{"compound": "triclinic Cs2Ta2TeSSe4", "space_group": "P1", "method": "DFT-r2SCAN", "ΔH_f [eV per atom]": -1.1}
{"compound": "monoclinic magnesium mercury oxide Mg2HgO3", "space_group": "C2/c", "method": "DFT-PBEsol", "calculated bandgap [eV]": 0.0}
{"compound": "rhombohedral scandium zinc aluminum oxide ScZnAlO4", "space_group": "R3m", "system": "+2.4% uniaxial strain along [0001]", "method": "DD-RSH-CAM", "calculated bandgap [eV]": 6.5}
{"compound": "orthorhombic intermetallic Mn5Pt", "space_group": "Cmmm", "method": "DFT-PBEsol", "remark": "doubtful", "N(E) within ~0.2 eV of E_F [states/eV per atom]": 0.908, "degree of spin polarisation around E_F [%]": 11.53, "Hill-averaged shear modulus G_H [GPa]": 133.6, "Young's modulus E in the Hill approximation [GPa]": 322.7, "largest atomic spin magnetic moment [μ_B]": 2.204, "VRH Poisson's ratio": 0.208}
{"compound": "BaSr2CdTe4", "space_group": "Cmmm", "method": "BLYP", "frequency of the lowest Γ-point optical mode (negative values denote imaginary frequencies) [cm-1]": -25.14}
{"compound": "HfRuCuSi2", "space_group": "I-4m2", "system": "+1.5% biaxial strain in the (001) plane", "method": "DFT-PBEsol", "N(E) within ~0.2 eV of E_F [states/eV per atom]": 0.637, "strain energy per atom [meV/atom]": 4.498, "direction-averaged in-plane stress σ_ip (positive for tension) [GPa]": 3.402}
{"compound": "cubic tin diselenide (SnSe2)", "space_group": "Fd-3m", "method": "DD-r2SCANH", "calculated bandgap [eV]": 1.3, "measured": "SnSe2 (P-3m1): band gap 1.0 eV"}
{"compound": "GaAl2N3", "space_group": "P-3m1", "system": "at 12 GPa", "method": "DFT-r2SCAN", "lattice parameter along the a axis [angstrom]": 2.859, "c-axis length [angstrom]": 7.010, "crystal density [g/cc]": 5.546, "average distance from each atom to its closest neighbor [angstrom]": 2.011, "minimum first-shell coordination distance d_min of N [angstrom]": 1.999, "longest N–neighbour distance in the first coordination sphere [angstrom]": 2.060}
{"compound": "monoclinic intermetallic AuPdIn2", "space_group": "Pm", "method": "DFT-PBEsol", "remark": "doubtful: it relaxed to a cell whose proportions differ from the given one's by over 8%", "V/N [Å³/atom]": 19}
{"compound": "Ag2TlPO4", "space_group": "I-42m", "method": "HLE16", "hole effective mass (harmonic mean over directions) [m₀]": 1.933}
{"compound": "monoclinic LuSbBr6", "space_group": "C2", "method": "PBEsol+D3(BJ)", "V/N [Å³/atom]": 30}
{"compound": "K2SBr6", "space_group": "Fm-3m", "method": "DFT-PBEsol", "VRH Poisson's ratio": 0.291, "v_L (polycrystal) [km s⁻¹]": 2.655, "S-wave velocity of the polycrystalline material [km s⁻¹]": 1.442, "elastic Debye temperature θ_D [K]": 155.4}